tetragonal Mo8Ni [I4/mmm, #139]
functional: optB88-vdW
remark: doubtful: it includes the strain energy of another functional's geometry
enthalpy of formation: 0.10 eV per atom

C6H2B2Cl2O4 [P-1]
functional: r²SCAN+D4
enthalpy of formation: -0.86 eV per atom

Sr3PbS4 [P4/mmm]
functional: mBEEF
enthalpy of formation: -1.96 eV per atom

Cu2PbSe2Te [Imm2]
functional: OFR2
remark: doubtful: it includes the strain energy of another functional's geometry
enthalpy of formation: -0.18 eV per atom

rhombohedral AlB3P4 [R3m, #160]
functional: OFR2
remark: doubtful: it includes the strain energy of another functional's geometry
enthalpy of formation: -0.30 eV per atom

tetragonal CaPt2GaSi [P4/nmm, #129]
functional: r²SCAN
enthalpy of formation: -1.01 eV per atom

hexagonal MoIr2 [P6/mmm, #191]
functional: WC
remark: doubtful: it includes the strain energy of another functional's geometry
enthalpy of formation: -0.08 eV per atom

monoclinic BaCaCo2O8 [C2, #5]
functional: GGA-PBEsol
enthalpy of formation: -1.53 eV per atom

SrRh6Sn3P [P-6m2]
functional: GGA-PBEsol
enthalpy of formation: -0.62 eV per atom

monoclinic GaAl3N3Sb [Cm, #8]
functional: r²SCAN+SOC
remark: doubtful: it includes the strain energy of another functional's geometry
enthalpy of formation: -0.68 eV per atom

rhombohedral LaYAl2O6 [R32, #155]
functional: GGA-PBEsol
enthalpy of formation: -3.43 eV per atom

cubic FeCo2Zn [Fm-3m, #225]
functional: SevenNet-0 (machine-learned potential)
enthalpy of formation: -0.10 eV per atom

hexagonal NiMoSb2 [P6_3/mmc, #194]
functional: BEEF-vdW
enthalpy of formation: 0.03 eV per atom

hexagonal zirconium monotelluride (ZrTe) [P6_3mc, #186]
functional: r²SCAN
enthalpy of formation: -0.46 eV per atom

rhombohedral Sn5S2SeTe2 [R-3m, #166]
functional: HSE
remark: doubtful: it includes the strain energy of another functional's geometry
enthalpy of formation: -0.30 eV per atom

tetragonal Li3BiSe4 [I4/mmm, #139]
functional: r²SCAN
enthalpy of formation: -0.74 eV per atom